Relaxed structures from a DFT study of interstitial O near the interface of amorphous HfO2 on amorphous InGa3Zn2O8

They can include metastable forms and reference structures, such as a clean host or a free molecule. Learned potentials proposed many of the starting structures, and made any amorphous part.

A periodic cell (Ga30Hf40In10O161Zn20, charge -2), relaxed in r2SCAN:
261
Lattice="11 0 0 0 11 0 0 0 25.96" pbc="T T T"
O 6.237 8.55 0.011
Ga 0.831 4.866 0.117
O 0.679 1.346 0.384
Ga 1.766 9.406 0.535
O 4.3 0.003 0.685
O 4.512 6.065 0.702
O 10.25 5.846 0.897
O 0.406 8.152 0.872
O 3.39 8.534 0.903
In 9.755 2.434 1.04
O 4.114 3.63 0.982
Zn 4.67 1.828 1.224
O 7.729 10 1.332
O 1.804 5.532 1.59
O 7.14 5.753 1.629
Zn 7.327 0.854 1.682
Zn 7.008 7.887 1.704
In 9.792 9.768 1.817
Zn 5.634 4.475 1.963
O 1.036 10.359 1.983
O 6.351 2.465 2.132
Ga 4.463 9.747 2.106
Ga 1.351 1.26 2.193
Ga 0.489 6.748 2.229
O 0.605 3.025 2.343
O 8.919 7.724 2.309
O 9.434 0.843 2.448
In 3.447 6.775 2.416
O 3.08 1.783 2.499
O 8.926 3.703 2.526
Zn 2.788 3.778 2.519
Ga 8.858 5.582 2.477
O 5.231 8.046 2.844
O 5.704 10.971 3.043
O 1.677 7.795 3.163
O 4.304 4.977 3.407
O 10.568 5.775 3.521
Zn 7.558 2.883 3.595
O 3.337 9.982 3.582
Ga 0.218 4.057 3.834
Ga 1.476 9.591 3.753
Zn 4.003 0.813 3.904
O 10.257 9.567 3.981
O 1.122 0.665 4.152
O 8.146 5.98 4.264
In 10.056 0.757 4.491
O 1.948 4.243 4.49
In 9.004 7.89 4.462
Ga 6.737 10.574 4.469
Ga 5.382 7.825 4.697
O 7.061 8.813 4.748
O 8.016 0.893 4.949
O 3.463 6.923 4.909
O 10.272 2.952 5.002
O 6.626 3.483 5.133
Ga 3.471 5.059 5.116
O 3.687 1.824 5.45
Ga 7.18 5.15 5.534
O 1.554 9.262 5.629
O 5.875 6.401 5.733
O 5.881 0.17 6.004
In 1.844 1.175 6.067
Zn 5.04 2.898 6.18
Ga 2.74 8.021 6.166
O 9.683 7.862 6.447
O 4.556 8.664 6.397
O 10.762 0.285 6.591
Zn 10.947 9.283 6.694
Ga 7.424 1.079 6.751
Ga 10.427 3.385 6.766
O 4.051 4.52 6.833
Ga 4.717 10.361 7.133
O 1.011 2.619 7.334
O 10.52 5.122 7.301
O 7.916 5.163 7.266
Zn 5.642 7.223 7.414
O 2.991 10.931 7.429
O 9.066 2.304 7.547
O 6.29 2.289 7.585
Ga 9.098 6.579 7.615
O 2.029 7.401 7.75
O 8.268 10.747 7.827
Ga 9.883 0.634 8.213
Zn 0.92 5.852 8.278
O 7.382 7.617 8.261
In 7.677 3.576 8.656
O 0.379 9.762 8.68
O 5.732 10.367 8.663
Ga 4.199 4.64 8.759
O 4.54 6.622 8.897
Ga 7.425 9.394 8.877
Ga 2.172 10.27 8.933
Zn 1.762 2.631 9.018
Zn 5.445 1.512 9.186
O 3.756 2.847 9.155
O 10.184 6.871 9.209
Ga 2.845 7.346 9.479
O 6.006 4.588 9.593
O 2.358 5.429 9.611
O 3.437 9.132 9.646
O 1.938 0.742 9.97
O 9.893 0.989 10.042
Ga 10.706 8.647 10.024
O 7.171 2.015 10.076
O 8.941 9.295 10.149
In 6.317 6.615 10.191
O 8.864 4.131 10.428
O 6.426 8.806 10.509
O 1.314 7.79 10.622
Ga 9.55 5.842 10.675
Ga 4.87 9.88 10.677
O 4.832 0.707 10.811
O 1.131 3.11 10.762
Ga 8.295 0.906 11.021
Zn 0.476 0.423 11.135
In 3.284 1.978 11.217
O 8.141 6.819 11.197
Ga 1.838 4.77 11.424
Zn 7.188 3.449 11.512
O 3.541 4.003 11.709
O 10.976 5.305 11.683
Ga 7.957 8.768 11.706
O 5.057 6.682 11.866
O 0.09 9.589 11.875
In 10.241 3.139 12.016
O 7.695 10.649 12.218
O 4.55 9.388 12.409
O 8.309 2.091 12.497
Ga 4.721 5.061 12.541
Ga 1.133 8.023 12.508
O 10.923 1.274 12.79
O 2.12 6.304 12.834
O 2.745 0.902 12.914
O 6.256 4.155 12.947
Zn 5.694 8.048 13.197
O 1.271 3.698 13.311
O 10.585 7.383 13.408
O 7.602 8.202 13.398
Zn 10.368 10.399 13.471
Zn 3.447 10.21 13.633
O 9.696 4.205 13.799
Hf 0.263 5.503 13.876
Hf 7.39 0.782 14.083
Hf 1.491 1.901 14.097
O 2.105 8.611 14.062
O 4.342 5.24 14.398
Zn 8.908 7.365 14.556
O 5.693 2.029 14.668
Hf 3.188 6.916 14.725
O 8.928 10.665 14.723
Hf 5.831 4.027 15.025
O 4.927 7.931 14.975
O 0.586 10.895 15.047
O 6.119 10.602 15.247
O 8.403 2.116 15.33
O 1.686 5.646 15.375
O 2.939 2.378 15.481
O 3.324 10.544 15.529
O 7.427 5.033 15.578
O 10.113 5.919 15.622
O 0.218 2.35 15.658
Hf 9.248 4.006 15.834
Hf 9.922 0.864 16.087
Hf 4.59 0.998 16.087
O 7.952 7.845 16.171
Hf 1.568 9.489 16.171
Hf 6.169 8.851 16.435
O 2.707 7.683 16.609
O 0.005 8.115 16.675
O 5.433 3.973 16.997
Hf 1.832 3.039 17.132
O 0.018 4.156 17.113
Hf 0.726 6.233 17.099
O 10.177 10.388 17.448
O 5.952 1.209 17.543
O 5.497 7.161 17.561
O 8.517 4.294 17.713
Hf 9.153 8.508 17.729
O 9.528 1.851 17.846
Hf 6.922 5.614 17.785
O 7.523 9.729 17.849
O 3.517 1.941 17.862
O 4.957 9.682 17.917
O 2.145 10.145 17.883
O 2.237 4.862 18.011
O 1.066 1.778 18.47
Hf 3.721 8.047 18.462
O 8.271 6.872 18.686
Hf 5.307 2.851 18.772
Hf 10.098 3.668 18.936
O 10.78 5.812 18.918
O 1.687 7.544 18.979
Hf 10.11 0.418 19.216
Hf 6.439 10.98 19.194
Hf 2.728 0.539 19.3
O 6.294 4.662 19.395
O 10.162 8.508 19.517
O 6.967 2.081 19.697
O 3.851 6.43 19.722
O 4.67 0.946 19.891
Hf 1.784 5.653 19.934
O 3.269 9.453 20.069
O 8.398 10.825 20.075
O 0.814 10.856 20.197
O 0.791 3.897 20.273
O 8.943 4.57 20.319
O 9.948 2.076 20.383
O 4.337 3.509 20.479
Hf 9.47 6.571 20.474
Hf 0.993 8.82 20.518
O 6.152 9.825 20.914
O 2.451 1.683 21.067
Hf 7.471 3.4 21.158
O 0.411 6.849 21.255
O 8.05 7.769 21.299
Hf 4.648 5.38 21.389
Hf 0.614 2.248 21.484
O 2.593 5.613 21.784
Hf 8.111 9.708 21.801
Hf 4.37 9.161 21.872
O 10.29 9.503 21.926
O 6.603 5.021 22.001
O 5.253 7.283 22.047
Hf 4.225 2.143 22.097
O 2.279 8.495 22.135
O 6.245 2.173 22.377
O 4.227 0.072 22.517
O 9.124 5.862 22.52
O 8.681 2.913 22.732
O 0.495 3.467 23.032
O 4.187 4.034 22.981
Hf 7.23 6.788 22.982
Hf 1.633 6.826 23.123
O 0.474 0.952 23.181
O 7.164 8.828 23.459
O 8.694 10.849 23.453
Hf 9.737 4.357 23.719
Hf 10.684 10.193 23.741
O 0.344 8.258 23.994
O 4.232 9.043 23.975
O 3.206 1.775 24.067
Hf 7.217 2.23 24.273
O 0.242 5.836 24.449
O 3.09 6.456 24.401
O 5.805 6.057 24.462
O 6.085 0.379 24.648
Hf 3.967 10.943 24.587
Hf 1.288 2.197 24.66
O 8.358 6.806 24.8
O 1.902 10.359 24.944
O 5.739 3.204 25.045
O 8.227 3.957 24.976
Hf 4.182 4.496 25.053
O 2.205 3.94 25.219
Hf 7.513 10.046 25.158
Hf 4.637 7.55 25.295
Hf 10.145 7.386 25.376
O 10.688 3.478 25.45
O 9.598 9.472 25.466
Zn 7.231 5.4 25.714
O 8.269 1.274 25.82

A periodic cell (Ga30Hf40In10O161Zn20, charge -2), relaxed in r2SCAN:
261
Lattice="11 0 0 0 11 0 0 0 25.96" pbc="T T T"
O 8.265 1.425 0.006
O 6.087 8.366 0.016
Ga 0.905 4.864 0.124
O 0.593 1.331 0.436
Ga 1.828 9.228 0.4
O 4.414 0.029 0.687
O 4.442 5.712 0.734
O 10.305 5.864 0.9
Zn 4.852 1.9 0.977
O 0.182 8.3 1.007
In 9.813 2.452 1.124
O 3.535 8.54 1.101
O 7.679 9.906 1.29
Zn 7.337 0.812 1.692
O 1.81 5.526 1.657
O 7.154 5.763 1.676
Zn 6.973 7.877 1.713
In 9.755 9.742 1.822
O 1.286 10.352 1.932
Zn 5.638 4.565 2.033
Ga 1.481 1.237 2.114
Ga 4.56 9.784 2.113
O 3.208 2.036 2.182
O 6.222 2.647 2.182
Ga 0.492 6.797 2.236
O 0.639 2.997 2.422
O 8.855 7.697 2.385
O 9.357 0.819 2.466
Ga 8.868 5.653 2.522
In 3.483 6.765 2.483
O 8.99 3.749 2.604
Zn 2.585 3.843 2.685
O 5.285 8.014 2.934
O 5.864 0.063 2.997
O 1.732 7.823 3.151
O 4.206 4.874 3.397
O 10.581 5.831 3.543
Zn 7.564 2.922 3.59
O 3.507 10.153 3.617
Zn 4.142 1.048 3.687
Ga 1.667 9.65 3.678
Ga 0.102 4.073 3.856
O 10.226 9.6 3.975
O 1.199 0.706 4.077
O 8.174 5.987 4.337
In 10.102 0.743 4.474
In 9.006 7.921 4.504
Ga 6.772 10.62 4.504
O 1.839 4.265 4.591
Ga 5.455 7.841 4.76
O 7.083 8.868 4.846
O 3.467 6.862 4.923
O 8.056 0.919 4.979
O 10.241 2.932 5.031
O 6.657 3.492 5.151
Ga 3.421 5.007 5.172
O 3.699 1.999 5.254
Ga 7.207 5.149 5.59
O 1.623 9.286 5.563
O 5.885 6.388 5.772
O 5.863 0.25 5.992
In 1.923 1.246 5.985
Ga 2.746 8.001 6.139
Zn 5.079 2.885 6.182
O 4.563 8.659 6.394
O 9.732 7.873 6.468
O 10.816 0.303 6.559
Zn 10.999 9.309 6.614
Ga 7.467 1.107 6.769
Ga 10.455 3.367 6.788
O 4.057 4.495 6.86
Ga 4.741 10.365 7.109
O 1.068 2.629 7.31
O 10.533 5.11 7.311
O 7.937 5.17 7.315
O 3.031 0.01 7.384
Zn 5.648 7.225 7.443
O 6.316 2.305 7.601
O 9.1 2.293 7.583
Ga 9.127 6.589 7.628
O 2.027 7.409 7.73
O 8.299 10.744 7.814
Ga 9.934 0.594 8.207
Zn 0.937 5.848 8.273
O 7.4 7.625 8.26
O 5.757 10.374 8.637
In 7.706 3.576 8.688
O 0.384 9.794 8.651
Ga 4.209 4.64 8.781
O 4.541 6.628 8.91
Ga 7.444 9.402 8.868
Ga 2.185 10.317 8.874
Zn 1.769 2.633 9.018
Zn 5.466 1.512 9.19
O 3.769 2.846 9.168
O 10.206 6.877 9.22
Ga 2.846 7.368 9.462
O 6.015 4.593 9.604
O 2.364 5.442 9.611
O 3.446 9.16 9.572
O 1.948 0.75 9.961
O 9.919 0.978 10.042
Ga 10.723 8.669 10.009
O 7.187 2.014 10.095
O 8.951 9.301 10.14
In 6.335 6.619 10.193
O 8.875 4.137 10.455
O 6.432 8.817 10.502
O 1.335 7.819 10.614
Ga 9.564 5.851 10.685
Ga 4.864 9.876 10.654
O 4.84 0.7 10.802
O 1.138 3.119 10.761
Ga 8.325 0.906 11.025
Zn 0.5 0.423 11.147
In 3.298 1.982 11.214
O 8.154 6.832 11.2
Ga 1.841 4.783 11.422
Zn 7.206 3.446 11.538
O 3.538 4.009 11.709
O 10.982 5.306 11.697
Ga 7.964 8.779 11.702
O 5.068 6.681 11.857
O 0.083 9.59 11.872
In 10.264 3.135 12.034
O 7.724 10.653 12.227
O 4.506 9.361 12.371
O 8.332 2.089 12.509
Ga 4.727 5.064 12.53
Ga 1.125 8.025 12.505
O 10.946 1.273 12.805
O 2.109 6.306 12.835
O 2.764 0.908 12.909
O 6.249 4.146 12.955
Zn 5.681 8.055 13.181
O 1.264 3.691 13.333
O 10.578 7.382 13.406
O 7.589 8.213 13.392
Zn 10.353 10.406 13.472
Zn 3.454 10.207 13.624
O 9.698 4.192 13.819
Hf 0.252 5.501 13.891
Hf 7.407 0.797 14.097
Hf 1.524 1.899 14.116
O 2.095 8.608 14.061
O 4.316 5.244 14.379
Zn 8.904 7.393 14.55
O 5.713 2.03 14.682
Hf 3.171 6.914 14.723
O 8.924 10.67 14.752
Hf 5.781 4.025 15.031
O 4.907 7.941 14.954
O 0.553 10.85 15.042
O 6.113 10.609 15.237
O 8.436 2.125 15.351
O 1.664 5.648 15.387
O 2.99 2.417 15.475
O 3.299 10.567 15.509
O 7.374 5.053 15.578
O 10.082 5.936 15.626
O 0.32 2.266 15.735
Hf 9.172 4.055 15.843
Hf 9.931 0.859 16.125
Hf 4.583 0.996 16.096
O 7.933 7.839 16.164
Hf 1.552 9.469 16.15
Hf 6.16 8.858 16.412
O 2.692 7.681 16.602
O 10.989 8.111 16.683
O 5.396 3.969 16.99
Hf 1.829 3.032 17.146
O 10.965 4.141 17.099
Hf 0.698 6.216 17.122
O 5.475 7.203 17.543
O 10.143 10.385 17.492
O 5.955 1.235 17.561
O 8.447 4.276 17.734
Hf 9.136 8.494 17.732
Hf 6.874 5.659 17.796
O 7.496 9.714 17.841
O 9.517 1.828 17.896
O 3.506 1.891 17.851
O 4.933 9.736 17.881
O 2.139 10.13 17.863
O 2.184 4.851 18.03
Hf 3.676 8.086 18.447
O 1.069 1.822 18.533
O 8.244 6.864 18.691
Hf 5.28 2.885 18.772
Hf 10.067 3.652 18.94
O 10.74 5.788 18.932
O 1.64 7.539 18.978
Hf 6.378 10.957 19.155
Hf 10.036 0.385 19.278
Hf 2.674 0.52 19.293
O 6.081 4.8 19.381
O 10.126 8.476 19.519
O 3.821 6.467 19.654
O 6.912 2.143 19.76
O 4.635 0.949 19.943
Hf 1.753 5.655 19.985
O 3.241 9.439 20.061
O 8.284 10.831 20.064
O 0.782 10.813 20.154
O 0.728 3.905 20.346
O 8.886 4.544 20.31
O 9.892 2.064 20.44
O 4.168 3.463 20.37
Hf 9.461 6.53 20.503
Hf 0.964 8.788 20.517
O 6.079 9.736 20.834
O 2.386 1.587 21.118
Hf 4.694 5.343 21.204
Hf 7.59 3.274 21.284
O 0.395 6.864 21.291
O 8.029 7.687 21.317
Hf 0.587 2.255 21.536
O 2.637 5.679 21.754
Hf 7.984 9.639 21.753
O 10.129 9.613 21.81
Hf 4.355 9.062 21.883
Hf 4.253 2 21.956
O 6.619 4.913 21.953
O 5.273 7.191 21.988
O 2.272 8.54 22.153
O 6.274 2.122 22.479
O 4.279 10.987 22.511
O 9.105 5.753 22.561
O 4.278 3.905 22.807
O 8.782 2.771 22.854
Hf 7.174 6.67 23.005
O 0.586 3.413 23.132
O 0.402 0.915 23.233
Hf 1.707 6.932 23.279
O 7.063 8.718 23.4
O 8.5 10.822 23.428
Hf 10.448 10.207 23.658
Hf 9.767 4.312 23.793
O 0.093 8.277 23.81
O 3.272 1.775 24.004
O 4.313 8.966 23.996
O 3.357 6.07 24.095
Hf 7.223 2.149 24.381
O 0.295 5.808 24.458
O 5.804 5.926 24.479
Hf 4.004 10.897 24.581
O 6.145 0.312 24.712
Hf 1.344 2.059 24.704
Hf 4.194 4.357 24.716
O 8.367 6.85 24.832
O 8.093 3.997 24.908
O 2.035 10.563 25.045
Hf 7.373 9.783 25.141
O 2.179 7.747 25.204
O 5.567 2.965 25.384
Hf 4.31 7.41 25.362
Hf 10.168 7.407 25.361
O 9.478 9.462 25.41
O 10.723 3.485 25.502
O 2.357 3.775 25.482
Zn 7.218 5.481 25.761

A periodic cell (Ga30Hf40In10O161Zn20, charge +1, net moment 1 μB), relaxed in r2SCAN:
261
Lattice="11 0 0 0 11 0 0 0 25.96" pbc="T T T"
O 6.238 8.361 0.05
Ga 0.903 4.836 0.194
O 0.613 1.317 0.359
O 4.319 0.01 0.647
Ga 1.82 9.368 0.551
O 0.478 8.108 0.833
O 4.567 4.805 0.893
O 10.312 5.825 0.946
O 3.453 8.461 0.91
Zn 4.856 1.912 1.004
In 9.743 2.415 1.066
O 4.449 6.111 1.059
O 7.719 9.925 1.332
Zn 7.311 0.811 1.708
O 1.892 5.542 1.688
O 7.097 5.743 1.81
Zn 7.06 7.913 1.787
In 9.81 9.796 1.795
O 1.055 10.393 1.932
Ga 1.437 1.304 2.093
Ga 4.491 9.762 2.061
O 3.195 2.039 2.161
O 6.35 2.504 2.208
Ga 0.525 6.77 2.232
O 0.617 3.036 2.33
O 9.001 7.733 2.317
O 9.345 0.866 2.499
Ga 8.889 5.644 2.531
O 9.014 3.749 2.584
Zn 2.627 3.844 2.707
Zn 5.902 4.351 2.778
In 3.402 6.848 2.882
O 5.22 8.091 2.974
O 5.767 10.999 2.978
O 1.635 7.91 3.182
O 4.166 4.875 3.546
O 3.335 10.162 3.453
O 10.61 5.827 3.562
Zn 4.067 0.993 3.677
Zn 7.85 2.72 3.733
Ga 0.071 4.035 3.821
Ga 1.497 9.717 3.751
O 10.348 9.637 3.946
O 1.202 0.78 4.068
O 8.193 6.091 4.308
Ga 6.793 10.701 4.437
In 10.13 0.761 4.528
In 9.197 7.918 4.481
O 1.792 4.082 4.598
O 7.275 8.966 4.708
O 6.538 3.697 4.813
Ga 5.679 8.017 4.769
O 8.047 1.025 4.95
O 10.136 2.966 5.016
O 3.155 6.725 5.049
O 3.745 1.971 5.245
Ga 3.287 4.904 5.29
Ga 7.197 5.234 5.535
O 1.636 9.36 5.617
O 5.846 6.467 5.678
O 5.911 0.215 5.965
In 1.954 1.276 6.01
Zn 5.138 2.921 6.098
Ga 2.724 8.034 6.189
O 4.577 8.684 6.287
O 9.784 7.889 6.469
O 10.839 0.333 6.56
Zn 0.043 9.319 6.73
Ga 7.476 1.058 6.808
Ga 10.454 3.394 6.786
O 4.108 4.471 6.884
Ga 4.752 10.37 7.092
O 7.916 5.177 7.237
O 1.086 2.681 7.288
O 10.52 5.136 7.315
O 3.055 0.023 7.398
Zn 5.617 7.181 7.418
O 6.354 2.352 7.501
O 9.118 2.3 7.581
Ga 9.114 6.61 7.616
O 1.996 7.492 7.785
O 8.356 10.72 7.778
Ga 9.959 0.615 8.229
O 7.392 7.63 8.199
Zn 0.901 5.905 8.314
O 5.807 10.422 8.578
In 7.715 3.6 8.664
O 0.387 9.852 8.683
Ga 4.196 4.633 8.814
Ga 7.447 9.398 8.849
O 4.533 6.634 8.894
Ga 2.214 10.335 8.904
Zn 1.754 2.644 9.022
Zn 5.454 1.538 9.143
O 3.771 2.831 9.159
O 10.192 6.907 9.214
Ga 2.848 7.385 9.492
O 6.017 4.602 9.592
O 2.361 5.454 9.607
O 3.48 9.175 9.58
O 1.95 0.773 9.972
O 7.176 2.022 10.035
Ga 10.716 8.704 10.032
O 9.909 1.003 10.055
O 8.935 9.321 10.129
In 6.313 6.629 10.198
O 8.855 4.163 10.431
O 6.417 8.825 10.469
O 1.334 7.845 10.618
O 1.105 3.135 10.749
Ga 9.548 5.874 10.681
Ga 4.869 9.886 10.696
O 4.858 0.705 10.773
Ga 8.291 0.916 11.003
Zn 0.496 0.455 11.158
In 3.323 1.981 11.213
O 8.135 6.856 11.185
Ga 1.827 4.781 11.425
Zn 7.176 3.458 11.502
O 3.539 4.019 11.67
O 10.966 5.327 11.688
Ga 7.942 8.796 11.693
O 5.046 6.696 11.858
O 0.076 9.61 11.864
In 10.235 3.143 12.003
O 7.685 10.667 12.207
O 4.522 9.379 12.407
O 8.304 2.104 12.478
Ga 4.711 5.072 12.521
Ga 1.124 8.043 12.509
O 10.938 1.296 12.819
O 2.104 6.324 12.829
O 2.77 0.924 12.915
O 6.232 4.146 12.943
Zn 5.681 8.051 13.201
O 1.284 3.726 13.308
O 10.574 7.406 13.409
O 7.584 8.231 13.388
Zn 10.345 10.411 13.465
Zn 3.441 10.22 13.64
O 9.703 4.19 13.806
Hf 0.241 5.518 13.871
Hf 7.393 0.8 14.076
Hf 1.523 1.941 14.089
O 2.092 8.62 14.071
O 4.302 5.239 14.372
Zn 8.901 7.424 14.544
O 5.703 2.027 14.676
Hf 3.167 6.912 14.712
O 8.905 10.671 14.734
Hf 5.769 4.022 15.009
O 4.903 7.942 14.974
O 0.527 10.822 15.049
O 8.434 2.131 15.328
O 6.106 10.614 15.256
O 1.655 5.651 15.37
O 2.988 2.422 15.485
O 3.293 10.566 15.535
O 7.355 5.063 15.572
O 10.073 5.944 15.617
O 0.335 2.242 15.728
Hf 9.154 4.065 15.809
Hf 9.92 0.852 16.099
Hf 4.584 0.993 16.09
Hf 1.545 9.462 16.138
O 7.928 7.85 16.176
Hf 6.156 8.864 16.417
O 2.673 7.662 16.601
O 10.977 8.111 16.7
O 5.414 3.957 16.994
Hf 1.814 3 17.136
O 10.961 4.13 17.078
Hf 0.688 6.214 17.084
O 5.46 7.193 17.542
O 10.119 10.384 17.493
O 5.941 1.202 17.586
O 8.438 4.283 17.717
Hf 9.131 8.492 17.739
Hf 6.86 5.654 17.766
O 9.5 1.838 17.877
O 3.492 1.878 17.868
O 4.94 9.716 17.93
O 7.494 9.712 17.88
O 2.149 10.069 17.888
O 2.19 4.831 18.019
Hf 3.668 8.097 18.417
O 1.036 1.765 18.526
Hf 5.285 2.859 18.747
O 8.232 6.854 18.694
Hf 10.041 3.656 18.901
O 10.748 5.771 18.919
O 1.643 7.509 18.992
Hf 10.045 0.414 19.244
Hf 6.398 10.936 19.191
Hf 2.651 0.499 19.283
O 6.079 4.796 19.392
O 10.12 8.436 19.552
O 3.845 6.503 19.688
O 6.913 2.104 19.761
Hf 1.777 5.613 19.923
O 4.621 0.928 19.97
O 3.232 9.429 20.089
O 8.341 10.795 20.125
O 0.75 10.784 20.168
O 4.163 3.455 20.344
O 0.725 3.89 20.316
O 8.854 4.536 20.283
O 9.839 2.083 20.451
Hf 9.453 6.506 20.455
Hf 0.96 8.767 20.512
O 6.12 9.722 20.916
O 2.349 1.597 21.101
Hf 4.767 5.324 21.117
Hf 7.618 3.234 21.266
O 0.403 6.781 21.286
O 8.017 7.655 21.346
Hf 0.545 2.278 21.515
O 2.667 5.583 21.747
Hf 4.352 9.041 21.834
Hf 8.07 9.609 21.806
Hf 4.228 1.97 21.886
O 10.235 9.448 21.934
O 6.643 4.89 21.985
O 5.267 7.15 22.099
O 2.277 8.421 22.15
O 6.244 2.096 22.456
O 9.136 5.732 22.518
O 4.206 10.959 22.492
O 4.267 3.919 22.766
O 8.718 2.791 22.915
Hf 7.234 6.642 22.985
O 0.47 3.46 23.116
Hf 1.63 6.741 23.073
O 0.417 0.913 23.216
O 7.186 8.667 23.519
O 8.632 10.753 23.482
Hf 10.636 10.137 23.728
Hf 9.658 4.35 23.872
O 3.172 1.762 23.984
O 0.335 8.197 23.973
O 4.25 8.97 23.985
Hf 7.148 2.115 24.352
O 0.312 5.777 24.508
O 3.101 6.289 24.46
Hf 3.932 10.928 24.543
O 6.085 0.257 24.65
Hf 1.257 2.162 24.645
Hf 4.149 4.333 24.631
O 5.71 5.876 24.622
O 8.424 6.538 24.815
O 1.953 10.323 24.959
O 8.032 3.867 25.052
Hf 7.488 9.911 25.162
O 5.443 2.881 25.297
Hf 4.575 7.527 25.258
O 2.33 3.805 25.444
Hf 10.178 7.329 25.384
O 10.686 3.495 25.522
O 9.581 9.391 25.481
O 8.236 1.227 25.877
Zn 7.181 5.35 25.901
